First-principles data

## Al/W(110) (single adatom, 1.5% biaxial compression)
RPBE results
remark: the same calculation in r2SCAN+rVV10 missed its lab check on metal adatoms
adatom adsorption energy, E_ads = E(slab+atom) − E(slab) − E(atom): -3.566 eV

## Si(001)-2x1 with a chemisorbed H layer, band of the bend of SnH bonded to three Si (2 modes per cell) at the reacting site before the step H* + H* → H2(g) (at neighbouring atoms of two dimers in one row (Si-H and Sn-H)), supercell cross-section 2.4 nm²
DFT-PBEsol results
remark: not checked against measurements
IR band intensity per simulation cell (electric field along the surface normal): 0.4 km/mol

## (100)-oriented orthorhombic Hf0.5Zr0.5O2 on amorphous SiO2, added F atom (bonded to 1 Hf at 1.92 Å; 0.7 Å into the amorphous SiO2 from the interface) at an O vacancy with added 2 F (charge 0; at the interface) in a stack
DFT-HSE06 results
remark: one small model of the interface; the alloy is an ordered stand-in
F IAO charge (ground state): -0.49 e

## net reaction TiI4(g) + 3Si2H6(g) = TiSi2(s) + SiI4(g) + 3H2(g) + 3SiH4(g)
r²SCAN+rVV10//rev-vdW-DF2 results
remark: this method missed its lab check, putting depositions too far uphill
ZPE-uncorrected reaction energy (electronic energies only): -0.39 eV
reaction Gibbs energy at 200 °C with all gaseous species at partial pressures of 1 bar: -1.75 eV
reaction Gibbs energy at 300 °C with all gaseous species at partial pressures of 1 bar: -2.00 eV
reaction Gibbs energy at 400 °C with all gaseous species at partial pressures of 1 bar: -2.25 eV